{"compound": "orthorhombic Ag₃Ca₃Zn₈", "space_group": "Immm", "method": "DFT (r2SCAN)", "states at the Fermi level [per eV per atom]": 0.39}
{"compound": "hexagonal Ge₄Ni₆Sr", "space_group": "P6̄m2", "method": "DFT (r2SCAN)", "states at the Fermi level [per eV per atom]": 0.49}
{"compound": "C12H8MnN2Se3Sn", "space_group": "P-1", "method": "r2SCAN+rVV10", "hole mass (at 19° from c) [m_e]": 16, "hole mass (at 15° from [1−10]) [m_e]": 32}
{"compound": "monoclinic BiO₆SbSr₂", "space_group": "P2₁/c", "method": "DFT (r2SCAN)", "nearest neighbours (Sb–O) [Å]": 2.00, "nearest neighbours (Bi–O) [Å]": 2.33, "nearest neighbours (Sr–O) [Å]": 2.50}
{"compound": "triclinic C₁₀H₉BrN₂O₃", "space_group": "P1̄", "method": "r2SCAN + spin-orbit coupling", "valence spin splitting [meV]": 0.00, "valence spin splitting coefficient α [eV Å]": 0.00, "conduction spin splitting [meV]": 0.00, "conduction spin splitting coefficient α [eV Å]": 0.00}
{"compound": "monoclinic CuGa₆Pd", "space_group": "C2/m", "method": "DFT (r2SCAN)", "field gradient Vzz (Pd) [×10²¹ V/m²]": -2.58, "field gradient's asymmetry (Pd)": 0.33, "quadrupole coupling size (Pd) [MHz]": 41.2, "highest NQR line (Pd) [MHz]": 12.1, "field gradient Vzz (Cu) [×10²¹ V/m²]": -3.00, "field gradient's asymmetry (Cu)": 0.21}
{"compound": "Ni2CuGa2", "space_group": "P4/mbm", "method": "DFT (r2SCAN)", "electrons per atom (filled shells, Ga 4p)": 2.5, "band centre from the Fermi level (filled shells, Ga 4p) [eV]": -4.18}
{"compound": "monoclinic C₁₄H₁₂BClN₂O₂", "space_group": "C2/m", "method": "r2SCAN+rVV10", "field gradient Vzz (Cl) [×10²¹ V/m²]": 34.0, "field gradient's asymmetry (Cl)": 0.11, "quadrupole coupling size (Cl) [MHz]": 67.1, "highest NQR line (Cl) [MHz]": 33.6}
{"compound": "orthorhombic AuFe₂La₆", "space_group": "Immm", "method": "DFT (r2SCAN)", "volume [Å³ per atom]": 29.2}
{"compound": "Na2LaAcTe4", "space_group": "P2/m", "method": "r2SCAN+rVV10 shifted to the HSE06 gap", "refractive index at 589 nm (perpendicular to the bc plane)": 2.72, "refractive index at 589 nm (along b)": 2.90, "refractive index at 589 nm (along c)": 2.90}
{"compound": "monoclinic AsSe₅Y₅", "space_group": "C2/m", "method": "r2SCAN+rVV10", "interband ε2 (0.5 eV)": 1.7, "interband ε2 (0.75 eV)": 4.9, "interband ε2 (1 eV)": 8.1, "interband ε2 (1.25 eV)": 3.4, "interband ε2 (1.5 eV)": 1.7, "interband ε2 (2 eV)": 0.70}
{"compound": "orthorhombic MnUO₄ (manganese uranate)", "space_group": "Imma", "method": "r2SCAN+U", "elastic constant (C11) [GPa]": 232, "elastic constant (C12) [GPa]": 30.9, "elastic constant (C13) [GPa]": -1.5, "elastic constant (C22) [GPa]": 270, "elastic constant (C23) [GPa]": 57.4, "elastic constant (C33) [GPa]": 171}
{"compound": "monoclinic BiPdY₄", "space_group": "P2₁/m", "method": "DFT (r2SCAN)", "electrons per atom (filled shells, Y 4d)": 2.0, "band centre from the Fermi level (filled shells, Y 4d) [eV]": -1.60, "electrons per atom (filled shells, Pd 4d)": 9.2, "band centre from the Fermi level (filled shells, Pd 4d) [eV]": -3.72, "electrons per atom (filled shells, Bi 6s)": 1.6, "band centre from the Fermi level (filled shells, Bi 6s) [eV]": -11.35}
{"compound": "tetragonal BrFeO₃Sr₂", "space_group": "P4/nmm", "method": "r2SCAN+U+rVV10", "mean Bader charge (Sr) [e]": 1.58, "mean Bader charge (Fe) [e]": 1.79, "mean Bader charge (O) [e]": -1.39, "mean Bader charge (Br) [e]": -0.78}
{"compound": "CoSeO4·5H2O", "space_group": "P-1", "method": "r2SCAN+U+rVV10", "elastic constant (C24) [GPa]": 1.1, "elastic constant (C25) [GPa]": -4.5, "elastic constant (C26) [GPa]": -5.0, "elastic constant (C34) [GPa]": -5.6, "elastic constant (C35) [GPa]": -3.7, "elastic constant (C36) [GPa]": -1.7}
{"compound": "LiCeZrS4", "space_group": "Imma", "method": "hybrid DFT (HSE06)", "theoretical band gap [eV]": 1.75}
{"compound": "rhombohedral O₁₂RhY₆", "space_group": "R3̄", "method": "DFT (r2SCAN)", "elastic constant (C11) [GPa]": 240, "elastic constant (C12) [GPa]": 126, "elastic constant (C13) [GPa]": 98.7, "elastic constant (C33) [GPa]": 254, "elastic constant (C44) [GPa]": 74.7, "elastic constant (C14) [GPa]": -5.9}
{"compound": "Na3Ca(CO3)(PO4)", "space_group": "P21/m", "method": "r2SCAN shifted to the HSE06 gap", "refractive index at long wavelengths": 1.54, "electronic permittivity": 2.38, "refractive index at 589 nm": 1.56, "birefringence at long wavelengths": 0.069, "birefringence at 589 nm": 0.073, "Abbe number": 70}
{"compound": "tetragonal SbTm₃", "space_group": "P4₂/n", "method": "r2SCAN+rVV10", "remark": "4f levels left out", "states at Fermi level with spin-orbit coupling [per eV per atom]": 0.82}
{"compound": "orthorhombic CrF₅ (chromium pentafluoride)", "space_group": "P2₁2₁2₁", "method": "r2SCAN+U+rVV10", "electrons per atom (filled shells, Cr 3d)": 3.6, "band centre from the valence band top (filled shells, Cr 3d) [eV]": -4.44, "electrons per atom (filled shells, F 2p)": 5.4, "band centre from the valence band top (filled shells, F 2p) [eV]": -3.08}
{"compound": "orthorhombic Au₅Pd₆Ta", "space_group": "Cmmm", "method": "DFT (r2SCAN)", "energy of formation [eV per atom]": -0.26}
{"compound": "WMoO6", "space_group": "P21/c", "method": "r2SCAN shifted to the HSE06 gap", "theoretical onset above band gap [eV]": 0.34, "onset of direct absorption at 10 per μm [eV]": 2.46, "direct absorption at 589 nm [per μm]": 1.7, "efficiency of an ideal solar cell 0.5 μm thick by direct absorption [%]": 18.7}
{"compound": "monoclinic CeLaSe₄Tl₂", "space_group": "P2/m", "method": "r2SCAN+rVV10", "electrons per atom (filled shells, Ce 5d)": 1.7, "electrons per atom (filled shells, Ce 4f)": 1.2, "band centre from the valence band top (filled shells, Ce 4f) [eV]": -0.23, "electrons per atom (filled shells, Se 4p)": 4.6, "band centre from the valence band top (filled shells, Se 4p) [eV]": -2.69}
{"compound": "orthorhombic AlPt₃Zn₂", "space_group": "Cmmm", "method": "DFT (r2SCAN)", "states at the Fermi level [per eV per atom]": 0.19}